Calculations on the etch step (*O)3Si(NH2) + HF(g) + H2O(g) → (*O)2SiF(NH2) + *OH + H2O(g) (HF breaking the Si-O back bond, with H2O as the proton's relay) on OH-terminated SiO2(101) (α-cristobalite, single silanols, 4.9 OH nm⁻²) (periodic slab with a lateral area of 1.63 nm²) with HSE06-D3(BJ)//r2SCAN+rVV10 with a CCSD(T) cluster correction (remark: not checked against measurements; a proton is already shared or passed in the adsorbed state; other bonds change too) yield an E(slab with both reactants co-adsorbed) − E(slab) − ΣE(isolated molecules) of -1.41 eV.